Compound	System	Method	Remark	Energy relative to 0.5 perovskite SrTiO3 + 0.5 perovskite CaHfO3 [meV per formula unit]
(111) superlattice composed of the perovskites SrTiO$_3$ and CaHfO$_3$	2 and 2 cation planes in turn, stress-free	r2SCAN+rVV10	not checked against measurements	129.9